First-principles data

Compound; Symmetry; Case; Functional; Remark; Result
C5 Mo1 Si3 W1; R3m, #160; -1.5% equibiaxial strain in (0001); PBEsol; -; computed Eg 0.00 eV
HfNbO4; Pc; -; PBEsol; -; computed Eg 0.00 eV
Al3 Mo1 Sc2 Ti2; I-4m2, #119; -; PET-OMat-S (machine-learned potential); -; cell volume per atom 17.5 Å3/atom
Al2 Co2 Cu1; R3m, #160; -; vdW-DF2; -; magnetization M 0.27 μ_B/atom
Au1 Ni2 S4 V1; P-42m, #111; in the AgNi2VS4 lattice; HSE06; -; magnetization M 0.25 μ_B/atom
Mg3 N4 Pb1 Sr1; P1, #1; ordered P1 structure with 46% unlike-atom pairs; PBEsol; doubtful: it relaxed to a cell whose proportions differ from the given one's by over 8%; relative energy taking the Cm atomic ordering with 46% unlike-species pairs as zero 7.378 meV/atom
Ga1 In1 Se1 Te1; P-6m2, #187; -; MACE-MPA-0+D3(BJ) (machine-learned potential); -; "GH 15.17 GPa; Young's modulus E in the Hill approximation 38.32 GPa; single-crystal elastic constant C11 53.79 GPa; single-crystal elastic constant C12 21.23 GPa; single-crystal elastic constant C13 13.09 GPa; single-crystal elastic constant C33 43.34 GPa"
C1 F1 I3; Pnma, #62; at a pressure of 4.5 GPa; HSE06+D3(BJ); -; computed Eg 2.58 eV
Cl4 I2 K2 W1; I4/mmm, #139; -; vdW-DF3-opt2; -; cell volume per atom 29.8 Å3/atom
Ca1 O3 Zr1; R-3c, #167; -; N12; -; computed Eg 4.04 eV
fct FePt; -; -; PBEsol+DMFT; -; "maximum long-time d-shell magnetic moment in the paramagnetic phase 2.662 Bohr magnetons; largest instantaneous d-shell magnetic moment 2.866 Bohr magnetons"
Am4AsP3; Pm-3m; -; PBEsol; -; "spin polarization near the Fermi level 99.03 %; maximum spin magnetic moment on a single atom 5.773 Bohr magnetons"
Cu3 Ta1; P63/mmc, #194; -; r²SCAN; -; heat of formation 0.17 eV/atom
Co1 Ir1 Lu2; P4/mmm, #123; -; LAK; -; magnetization M 0.12 μ_B/atom
Fe1 Ir3 Ta4; I4/mmm, #139; -; HSE06; -; N(E) within ~0.2 eV of EF 0.719 states/eV per atom
Mg1 S7 Zn6; R3m, #160; -; PBEsol; -; cell volume per atom 19.7 Å3/atom
Cd2 Pb3 S4 Se1; R3m, #160; -; PET-OMat-S (machine-learned potential); -; cell volume per atom 25.0 Å3/atom
Al1 La2 Si2; Immm, #71; in the Sc2AlSi2 lattice; MACE-MPA-0 (machine-learned potential); -; "GH 77.21 GPa; Young's modulus E in the Hill approximation 207.4 GPa; Poisson's ratio (Hill) 0.343; longitudinal acoustic velocity (polycrystalline average) 6.874 km/s; polycrystalline transverse sound velocity 3.361 km/s; elastic-constant Debye temperature TD 432.6 K"
Mn3Fe6Ni4Pd2; P-1; -; PET-OMat-S (machine-learned potential); without LO-TO splitting; top zone-centre optical mode 267 1/cm
As3 B4 Ga2 Sb3; P3m1, #156; -; PBEsol+D3; doubtful: it includes the strain energy of another functional's geometry; heat of formation 0.15 eV/atom
ordered Hf0.5Ti0.5Se2; C2, #5; -; r²SCAN; doubtful: it includes the strain energy of another functional's geometry; energy relative to the ordered C2/m structure -0.008 meV/atom
Zr3Ga4; Immm; -; SG4; -; cell volume per atom 18.2 Å3/atom
S5 Ta1 Te1 Zr2; Cm, #8; -; r2SCAN+D3(BJ); -; "minimum first-shell distance around Te 2.884 angstrom; longest Te–X distance (X = first-shell neighbor) 2.896 angstrom"
Ni3 Zr2; Cmce, #64; -; PBEsol; -; heat of formation -0.41 eV/atom